Simulation summary

the rubidium tellurite(110) surface in #12 (O-terminated, with Te, Rb and O beneath) was studied in DFT (r2SCAN), where its surface relaxation Δz of the outer O atoms (relative to the slab center, outward positive) equals -1.57 Å.
Within DFT (r2SCAN), the (103) surface of MnCo2Ga3 in P4/mmm (ending in MnCoGa2 over CoGa) is found to have a surface relaxation Δz of the outer Ga atoms (relative to the slab center, outward positive) of 0.15 Å, a surface relaxation Δz of the outer Mn atoms (relative to the slab center, outward positive) of -0.04 Å and a surface relaxation Δz of the outer Co atoms (relative to the slab center, outward positive) of 0.08 Å.
Within r2SCAN+rVV10, the Rb2PuCl5(100) surface in #62 (Cl-terminated, with Cl and 2 Rb beneath) is found to have a surface relaxation Δz of the outer Cl atoms (relative to the slab center, outward positive) of 0.00 Å.
Within DFT (r2SCAN), the SrB4S7(010) surface in #31 (terminated by 2 S, with SrB2S beneath) is found to have a surface relaxation Δz of the outer S atoms (relative to the slab center, outward positive) of -0.02 Å.
Within DFT (r2SCAN), the Bi3GaO6(110) surface in #36 (O-terminated, with Bi, O and Ga beneath) is found to have a surface relaxation Δz of the outer O atoms (relative to the slab center, outward positive) of -0.28 Å.
the TaIr2Ge2(100) surface in #58 (Ge-terminated, with Ir beneath) was studied in DFT (r2SCAN), where its surface relaxation Δz of the outer Ge atoms (relative to the slab center, outward positive) equals 0.04 Å.
Within DFT (r2SCAN), the Ti6O(0001) surface in #162 (terminated by a half-occupied layer of O, with 3 Ti beneath) is found to have a surface relaxation Δz of the outer O atoms (relative to the slab center, outward positive) of -0.26 Å.
A (101)-oriented surface of Zn2MoO4(TeO3) in #4 (O-terminated, with OTe, MoO, 2 O, ZnO2 and Zn beneath) was studied in DFT (r2SCAN), where its surface relaxation Δz of the outer O atoms (relative to the slab center, outward positive) equals -0.31 Å.
Within r2SCAN+rVV10, the Ba3GaS4Br(010) surface in #62 (Ba-terminated, with S beneath) is found to have a surface relaxation Δz of the outer Ba atoms (relative to the slab center, outward positive) of -0.36 Å.
The (100) surface of Al(OH)2I·2H2O in C2/c (ending in half a plane of H over H) was studied in r2SCAN+rVV10, where its surface relaxation Δz of the outer H atoms (relative to the slab center, outward positive) equals -0.07 Å.
Within DFT (r2SCAN), the antifluorite dilithium selenide(110) surface (terminated by a half-occupied layer of Li2Se, with Li2Se beneath) is found to have a surface relaxation Δz of the outer Li atoms (relative to the slab center, outward positive) of -0.12 Å and a surface relaxation Δz of the outer Se atoms (relative to the slab center, outward positive) of -0.03 Å.
Within DFT (r2SCAN), the (0001) surface of Hf5Ge3 in P63/mcm (ending in half a plane of Hf over Hf3Ge3) is found to have a surface relaxation Δz of the outer Hf atoms (relative to the slab center, outward positive) of -0.05 Å.
The (100) surface of SrNi2V2O8 in I41cd (ending in V over O) was studied in r2SCAN+U, where its surface relaxation Δz of the outer V atoms (relative to the slab center, outward positive) equals -1.32 Å.
the TiPtAl(10-10) surface in #194 (PtAl-terminated, with 2 Ti beneath) was studied in DFT (r2SCAN), where its surface relaxation Δz of the outer Pt atoms (relative to the slab center, outward positive) equals -0.14 Å and its surface relaxation Δz of the outer Al atoms (relative to the slab center, outward positive) equals 0.05 Å.
the GeAs2Se4(0001) surface in #166 (Se-terminated, with As beneath) was studied in r2SCAN+rVV10, where its surface relaxation Δz of the outer Se atoms (relative to the slab center, outward positive) equals -0.01 Å.
Within DFT (r2SCAN), the InCrO4F(001) surface in #12 (O-terminated, with Cr beneath) is found to have a surface relaxation Δz of the outer O atoms (relative to the slab center, outward positive) of 0.10 Å.
Within DFT (r2SCAN), the Zn2Ge3O8(210) surface in #212 (O-terminated, with a half-occupied layer of Zn and Ge2O3 beneath) is found to have a surface relaxation Δz of the outer O atoms (relative to the slab center, outward positive) of 0.01 Å.
Within DFT (r2SCAN), the Tl2Zn(SO4)2·6H2O(010) surface in #14 (O-terminated, with H beneath) is found to have a surface relaxation Δz of the outer O atoms (relative to the slab center, outward positive) of -0.07 Å.
Within DFT (r2SCAN), the PtGaCrO6(110) surface in #102 (terminated by 3 O, with Pt2Ga2Cr2O6 beneath) is found to have a surface relaxation Δz of the outer O atoms (relative to the slab center, outward positive) of 0.02 Å.
The (10-14) surface of PbSb2Te4 in R-3m (ending in half a plane of Pb over Te) was studied in r2SCAN+rVV10, where its surface relaxation Δz of the outer Pb atoms (relative to the slab center, outward positive) equals -0.11 Å.
the SmOs4B4(100) surface in #86 (terminated by a half-occupied layer of Sm, with Os beneath) was studied in DFT (r2SCAN), where its surface relaxation Δz of the outer Sm atoms (relative to the slab center, outward positive) equals -0.30 Å.
Within DFT (r2SCAN), the rubidium metavanadate(010) surface in #57 (O-terminated, with Rb beneath) is found to have a surface relaxation Δz of the outer O atoms (relative to the slab center, outward positive) of 0.00 Å.
the uranium diarsenide(101) surface in #129 (As-terminated, with As and U beneath) was studied in DFT (r2SCAN), where its surface relaxation Δz of the outer As atoms (relative to the slab center, outward positive) equals -0.02 Å.
The (11-20) surface of AuScO2 in R-3m (ending in AuScO2 over AuScO2) was studied in DFT (r2SCAN), where its surface relaxation Δz of the outer O atoms (relative to the slab center, outward positive) equals -0.06 Å, its surface relaxation Δz of the outer Sc atoms (relative to the slab center, outward positive) equals -0.18 Å and its surface relaxation Δz of the outer Au atoms (relative to the slab center, outward positive) equals -0.10 Å.
Within DFT (r2SCAN), the IrGe2(20-1) surface in #12 (Ge-terminated, with Ge and Ir beneath) is found to have a surface relaxation Δz of the outer Ge atoms (relative to the slab center, outward positive) of 0.01 Å.
the beryllium monosulfide(110) surface in #136 (terminated by a half-occupied layer of Be2S2, with Be beneath) was studied in DFT (r2SCAN), where its surface relaxation Δz of the outer Be atoms (relative to the slab center, outward positive) equals -0.54 Å and its surface relaxation Δz of the outer S atoms (relative to the slab center, outward positive) equals -0.03 Å.
Within r2SCAN+rVV10, the HgSn3SbP(10-1) surface in #11 (Hg-terminated, with Sn beneath) is found to have a surface relaxation Δz of the outer Hg atoms (relative to the slab center, outward positive) of -0.45 Å.
The (130) surface of NaMg(SO4)F in C2/c (ending in 2 O over OF) was studied in DFT (r2SCAN), where its surface relaxation Δz of the outer O atoms (relative to the slab center, outward positive) equals -0.11 Å.
the Co3Al2Si3(010) surface in #2 (Si-terminated, with Al beneath) was studied in DFT (r2SCAN), where its surface relaxation Δz of the outer Si atoms (relative to the slab center, outward positive) equals -0.13 Å.
Within DFT (r2SCAN), the aluminium iodate(10-10) surface in #173 (O-terminated, with O, I and O beneath) is found to have a surface relaxation Δz of the outer O atoms (relative to the slab center, outward positive) of 0.34 Å.
Within DFT (r2SCAN), the (110) surface of Mg2Ir5SiB2 in P4/mbm (ending in half a plane of Si over 2 Ir) is found to have a surface relaxation Δz of the outer Si atoms (relative to the slab center, outward positive) of -0.28 Å.
Within r2SCAN+rVV10, the vacancy-ordered double perovskite dicesium tin hexaiodide(331) surface (CsI3-terminated, with Sn beneath) is found to have a surface relaxation Δz of the outer Cs atoms (relative to the slab center, outward positive) of -0.34 Å.